* an isolated pair of neutral Sr and I atoms, lowest electronic state found, spin-unrestricted: scalar-relativistic CCSD(T) (remark: unlike r2SCAN's) number of spin-up minus spin-down electrons with the atoms 1.4 Å apart 1
* substitutional Ca on the Al site at the 180° domain wall lying in the (10-10) plane of wurtzite AlN, the zigzag inversion boundary IDB*, charge -1, one defect per 93 Å² of wall, wall moving held flat: r²SCAN+rVV10 (remark: not checked against measurements) activation energy for motion of an equal area of pristine domain wall 3.109 eV
* ScAl7N8 [Cm], interstitial zinc (Zn_i), an ordered alloy: hybrid DFT (HSE06) distance between Zn and its nearest neighbor N in the +2 charge state 1.93 Å, distance between Zn and its nearest neighbor N in the 0 charge state 1.88 Å, distance between Zn and its nearest neighbor N in the -1 charge state 1.83 Å, distance between Zn and its nearest neighbor N in the -2 charge state 1.86 Å
* the gas-phase dissociation SiH3(NHtBu) → SiH2(NHtBu) + H: CCSD(T)//ωB97X-D3(BJ) (remark: not checked against measurements) bond dissociation energy at 0 K 3.83 eV
* rutile GeO2, stress-free, space group P42/mnm, the ideal rutile cell's axes a ≤ b: DFT (LDA) (remark: the same calculation in PBEsol on the r2SCAN+rVV10 structure missed its lab check) high-frequency dielectric constant along a 4.16, electronic dielectric constant ε_∞ along b 4.16, ε^∞_cc 4.47
* hydrolysis of the Ge–Si bond in the SiGe cluster model GeH3-SiH3 by H2O in aqueous solution, 3 further explicit waters, in pure water, direct path with no adduct: LC-ωPBE-D3(BJ)/SMD//B3LYP-D4 (remark: this method missed its lab check; in ωB97M-V/SMD it lies below a neighboring minimum, so is no barrier from that side) TS2 free energy vs. free reactants (2 H transfers, 25 °C) 184.0 kJ/mol
* the first intermediate in the aqueous cleavage of the Ge-H bond of Ge(OH)3-H by F⁻, 3 further explicit waters, etchant at 1 mol/L, associative path; at this point: adduct: ωB97M-V/SMD//B3LYP-D4 Ge-H Wiberg bond order (bond to the leaving group) 0.85, IAO charge on the central Ge atom 1.49 e, IAO charge on the leaving H -0.15 e, Wiberg bond index (WBI) for the new Ge-F bond 0.41
* aqueous cleavage of the Ge-H bond of GeH(GeH3)2-H (a cluster model of germanium) by acid hydrolysis with H3O⁺, 3 further explicit waters, etchant at 1 mol/L, direct path with no adduct: LC-ωPBE-D3(BJ)/SMD//B3LYP-D4 (remark: this method missed its lab check; the change with temperature is unreliable; ωB97M-V's barriers for Ge and SiGe are far above those from measured etch rates) log10 of the per-bond transition state theory rate in s⁻¹ at 80 °C in 1 M etchant -10.1, log10 of the per-bond transition state theory rate in s⁻¹ at 160 °C in 1 M etchant -7.5
* InGaZnO4 [P2/m], indium–oxygen divacancy (VIn–VO), Ga and Zn ordered in rows, charge 0, spin 1/2, on the In site with 6 O at a mean 2.19 Å and the O site with 3 In and 1 Zn at a mean 2.12 Å, about Cs symmetry, nucleus: Ga with 5 O at 1.87 to 2.17 Å, 4.81 Å from the atom with the most spin, mean of 2 alike: PBEsol on HSE06 geometries (remark: the isotropic part lacks core polarization) Fermi contact term for ⁶⁹Ga -10.7 MHz, axial hyperfine coupling constant b of ⁶⁹Ga (with A∥ = a + 2b) 0.44 MHz
* InAs [F-43m], shear displacement of 1/6[11-2] across the (111) slip plane, in the glide set, under 2% tensile biaxial strain in the plane: DFT (r2SCAN) magnitude of the slip displacement vector 2.544 Å
* monoclinic HfO2 [P21/c], Ti on Hf's site next to a vacancy of O, charge -1, spin 1/2, on the O site with 3 Hf at a mean 2.08 Å, about C1 symmetry, nucleus: Ti with 6 O at 2.04 to 2.41 Å, part of the defect and with the most spin: DD-PBE0 on HSE06 geometries (remark: transition-metal guests' couplings missed their lab check; the orbital term is left out, and may be large) axial component of the ⁴⁷Ti hyperfine tensor, (A∥ − a_iso)/2 15.1 MHz
* dissociative electron attachment to gas-phase WSCl4 yielding WSCl3⁻ + Cl: r²SCAN-D4//ωB97X-D3(BJ) (remark: not checked against measurements) thermochemical threshold at 0 K 0.77 eV
* Si–O bond cleavage in the borosilicate glass cluster model Si(OH)3–OB(OH)3⁻ by aqueous HF2⁻, 3 further explicit waters, etchant at 1 mol/L, associative path: ωB97M-V/C-PCM//B3LYP-D4 (remark: this method missed its lab check; continuum solvation is poor at so high a charge) ΔG‡(25 °C, largest rise from reactants or any earlier minimum) 57.4 kJ/mol, log10 of the per-bond transition state theory rate in s⁻¹ at 25 °C in 1 M etchant 2.7
* amorphous In-Ga-Zn oxide (In:Ga:Zn = 1:1:2), O atom (bonded to 1 In, 1 Ga and 1 Zn; 2.96 Å from the defect) at an O vacancy holding one H (charge -1; as H on metal; the missing O was bonded to 2 Ga and 1 Zn; nearest metals Ga at 1.6 Å, Zn at 2.0 Å, In at 3.0 Å, Zn at 3.2 Å and Zn at 3.4 Å): DFT (r2SCAN) (remark: such values missed their lab check; a learned potential made the glass; it may ionize in a larger cell; metals trap two of the electrons, and in HSE06 such forms are almost never as stable as charge +1; includes a lasting rearrangement of the glass) ¹⁷O QCC (C_Q) 4.93 MHz, electric field gradient asymmetry parameter 0.45
* BaPtSi [P2_13], r2SCAN structure: DFT (r2SCAN) resistivity–mean free path product, constant-λ approximation 42.8 ×10⁻¹⁶ Ω m²
* beta-Si3N4, interstitial boron (B_i): r²SCAN with HSE06 band edges (remark: a lower state may be missing) upper limit of the stable charge-state range 3 e, lowest stable charge state q -3 e
* non-crystalline In–Ga–Zn oxide with [In]:[Ga]:[Zn] = 1:3:6, In atom (bonded to 5 O at 2.08 to 2.63 Å), defect-free, quenched sample 2: HSE06 on r²SCAN geometries (remark: such values missed their lab check, which had only other elements; a learned potential made the glass) C_Q (e²qQ/h) of ¹¹⁵In 257 MHz
* gas-phase dissociation AlMe(iBu) → Al(iBu) + CH3: CCSD(T)//ωB97X-D3(BJ) (remark: not checked against measurements) bond dissociation energy at 0 K 1.89 eV
* CrB-type YSi [Cmcm], r2SCAN structure, axes c < a < b: hybrid DFT (HSE06) average carrier speed at the Fermi level 5.98 ×10⁵ m/s
* perovskite-type BaTiO3 in which zirconium replaces 1 of the titanium atoms in 8 formula units, stress-free, space group R3m, pseudocubic axes a ≤ b ≤ c: r²SCAN+rVV10 (remark: not checked against measurements; includes local shifts around the defects) mean Ti polar displacement ⟨u_a⟩ 0.108 Å, avg. Ti polar shift ∥ b 0.108 Å, average c-axis polar displacement of titanium atoms 0.108 Å
* aqueous GeCl3-OGeH3 + HF2⁻ reaction (Ge–O cleavage, GeO2 cluster model), 3 further explicit waters, etchant at 1 mol/L, associative path: r²SCAN-D4/SMD//B3LYP-D4 (remark: this method missed its lab check; rough, as its top isn't a saddle) ΔG‡(25 °C, largest rise from reactants or any earlier minimum) 40.5 kJ/mol, log10 of the per-bond transition state theory rate in s⁻¹ at 25 °C in 1 M etchant 5.7
* interstitial H in a non-crystalline In-Ga-Zn mixed oxide (In:Ga:Zn = 1:3:2 by moles of metal), mean over 3 sites with 1 Ga around the site: hybrid DFT (HSE06) (remark: a learned potential made the glass; not checked against measurements; in r2SCAN it would probably ionise first at some sites; a larger cell would probably lower r2SCAN's barrier at some sites) lowest single-hop barrier from metal-bound H to hydroxyl, charge state -1 1.17 eV
* Ru at the Σ5 (001) twist grain boundary in bcc Mo, one solute atom per 0.99 nm²: DFT (r2SCAN) (remark: not checked against measurements) segregation energy to the free surface, referenced to a substitutional solute in bulk Mo, most favourable site on either fracture surface (negative favours segregation) -1.03 eV
* TiN [Fm-3m], silver substitutional on titanium (AgTi), rich limits set by the pure elements or spontaneous vacancies, ignoring other compounds: RPBE on r²SCAN geometries (remark: not checked against measurements) heat of solution of bulk silver at the Ti-rich limit 5.43 eV, heat of solution of bulk silver at the N-rich limit 3.67 eV